Calculated properties

| Crystal | Symmetry | System | Method | Minimum PBEsol ω_opt at Γ (< 0 if imaginary) [cm⁻¹] | PBEsol wavenumber of the highest mode at q = 0 with no LO-TO correction [cm⁻¹] | Minimum phonon wavenumber over wave vectors that double the unit cell (DFT-PBEsol, negative when imaginary) [cm⁻¹] | PBEsol minimum phonon frequency ω_min (negative if imaginary, otherwise set to 0) [cm⁻¹] | Maximum phonon frequency (PBEsol) [cm⁻¹] | Average phonon frequency (PBEsol) [cm⁻¹] |
|---|---|---|---|---|---|---|---|---|---|
| ScAu4 | I4/m, no. 87 | element: Au | PBEsol, harmonic | 78 | 221 | 53 | 0 | 233 | 117 |